Calculated properties

- single Pt adatom on the Pt(111) surface: DFT-PBEsol (remark: the same calculation in r2SCAN+rVV10 missed its lab check on metal adatoms) E$_{ad}$, free-atom reference (negative for exothermic adsorption) -4.994 eV
- single molybdenum adatom on Co(0001) whose surface layer is a quarter Ge: RPBE (remark: the same calculation in r2SCAN+rVV10 missed its lab check on metal adatoms; functionals disagree on its spin; the added element's arrangement is assumed) E$_{ad}$, free-atom reference (negative for exothermic adsorption) -2.847 eV
- single Mo atom adsorbed on a pseudomorphic Re bilayer on Ru(0001): RPBE (remark: the same calculation in r2SCAN+rVV10 missed its lab check on metal adatoms; the added element's arrangement is assumed) E$_{ad}$, free-atom reference (negative for exothermic adsorption) -4.423 eV
- individual Au atom on the (110) surface of Ta: DFT-PBEsol (remark: the same calculation in r2SCAN+rVV10 missed its lab check on metal adatoms) E$_{ad}$, free-atom reference (negative for exothermic adsorption) -4.611 eV
- single ruthenium adatom on Mo(110) whose surface layer is a quarter Sb: RPBE (remark: the same calculation in r2SCAN+rVV10 missed its lab check on metal adatoms; the adatom is partly embedded, or the surface buckles under it; the added element's arrangement is assumed) E$_{ad}$, free-atom reference (negative for exothermic adsorption) -4.840 eV
- individual Ru adatom on Cu(111) in the presence of 0.25 ML of coadsorbed S: DFT-PBEsol (remark: the same calculation in r2SCAN+rVV10 missed its lab check on metal adatoms; functionals disagree on its spin; the added element's arrangement is assumed) E$_{ad}$, free-atom reference (negative for exothermic adsorption) -6.214 eV
- single Rh adatom on a pseudomorphic Co bilayer on Rh(111): RPBE (remark: the same calculation in r2SCAN+rVV10 missed its lab check on metal adatoms; it's partly embedded in the top layer; the added element's arrangement is assumed) E$_{ad}$, free-atom reference (negative for exothermic adsorption) -4.416 eV
- a single Ir adatom on Si(100)-(2×1), with one Cl on each dimer atom: DFT-PBEsol (remark: the same calculation in r2SCAN+rVV10 missed its lab check on metal adatoms; the adatom is metastable, as it's lower once it enters or rearranges the surface; it lies within the top layers, so is no ordinary adatom) E$_{ad}$, free-atom reference (negative for exothermic adsorption) -6.884 eV
- a single Cu adatom on bare TaC(100): rev-vdW-DF2 (remark: the same calculation in r2SCAN+rVV10 missed its lab check on metal adatoms) E$_{ad}$, free-atom reference (negative for exothermic adsorption) -2.308 eV
- one Ru adatom on strained W(110) (ε$_{xx}$ = ε$_{yy}$ = +1.5%): RPBE (remark: the same calculation in r2SCAN+rVV10 missed its lab check on metal adatoms) E$_{ad}$, free-atom reference (negative for exothermic adsorption) -6.260 eV
- single Mo adatom supported on a MoTe$_{2}$ monolayer sheet: r²SCAN+rVV10 (remark: this method missed its lab check on metal adatoms; the adatom is metastable, as it's lower once it enters or rearranges the surface; functionals disagree on its spin) E$_{ad}$, free-atom reference (negative for exothermic adsorption) -1.039 eV
- single Ir adatom on Ir(110)-(1×2), with missing rows: r²SCAN+rVV10 (remark: this method missed its lab check on metal adatoms) E$_{ad}$, free-atom reference (negative for exothermic adsorption) -6.811 eV
- single Rh atom adsorbed on graphene: r²SCAN+rVV10 (remark: this method missed its lab check on metal adatoms) E$_{ad}$, free-atom reference (negative for exothermic adsorption) -1.402 eV
- isolated Ta adatom on clean β-Mo$_{2}$N(001): rev-vdW-DF2 (remark: the same calculation in r2SCAN+rVV10 missed its lab check on metal adatoms; the adatom is metastable, as it's lower once it enters or rearranges the surface) E$_{ad}$, free-atom reference (negative for exothermic adsorption) -6.474 eV